{"formula": "strontium lanthanum gold telluride (SrLaAuTe3)", "sg": "Pnma", "case": "197Au Mössbauer spectrum", "xc": "r2SCAN+rVV10", "quadrupole splitting (QS) at the Au site [mm/s]": -0.75, "Au-site Vzz [×10²¹ V/m²]": -6.92, "asymmetry parameter of the electric field gradient at Au": 0.35}
{"formula": "strontium indium phosphide (Sr6In2P)", "sg": "P21/c", "xc": "r2SCAN meta-GGA", "In-site Vzz [×10²¹ V/m²]": 12.0, "asymmetry parameter of the electric field gradient at In": 0.78, "absolute value of the nuclear quadrupole coupling constant of indium [MHz]": 225, "frequency of the uppermost In NQR line [MHz]": 35.5, "P-site Vzz [×10²¹ V/m²]": -1.21, "asymmetry parameter of the electric field gradient at P": 0.42}
{"formula": "PaNa2GeSe4", "sg": "P2/m", "xc": "r2SCAN+rVV10", "net magnetic moment μ [Bohr magnetons per atom]": 0.0}
{"formula": "La2CoIr", "sg": "Amm2", "xc": "r2SCAN meta-GGA", "asymmetry parameter of the electric field gradient at Co": 0.78, "Ir-site Vzz [×10²¹ V/m²]": 20.4, "asymmetry parameter of the electric field gradient at Ir": 0.89}
{"formula": "1L-BiTeCl/1L-InSe", "xc": "r2SCAN+rVV10 with HSE06 band edges", "CBM of BiTeCl relative to InSe [eV]": -1.755}
{"formula": "SnCdCuAgSe4", "sg": "I-4", "xc": "r2SCAN+rVV10", "u_rms of Sn along c at 298 K [Å]": 0.116, "rms thermal displacement of Sn atoms normal to the c axis at 298 K [Å]": 0.115, "u_rms of Se along c at 298 K [Å]": 0.129, "rms thermal displacement of Se atoms normal to the c axis at 298 K [Å]": 0.130}
{"formula": "a-SiO2–TiW interface", "xc": "r2SCAN meta-GGA", "remark": "a learned potential made the glass", "work of separation with slabs frozen at the interface geometry [J/m^2]": 2.929}
{"formula": "barium iridium oxide (BaIrO4)", "sg": "P-1", "xc": "r2SCAN meta-GGA", "absolute value of the nuclear quadrupole coupling constant of iridium [MHz]": 528, "frequency of the uppermost Ir NQR line [MHz]": 295}